Calculated properties

crystal & system & functional & remark & Fermi level above the 4H-SiC VBM at which charge states +2 and 0 have equal formation energy [eV] & Fermi level above the 4H-SiC VBM at which charge states +1 and 0 have equal formation energy [eV] \\
\hline
near-interface O vacancy in polar-face SiO$_2$/4H-SiC interface model 3 & 2.3 Å into the amorphous SiO2 from interface 2, the C face, (000-1), of 4H-SiC against SiO2, at a site bonded to 2 Si & HISS & one site in one model; one charge is only metastable; the same calculation in HSE06 missed its lab check & -0.07 & -0.39 \\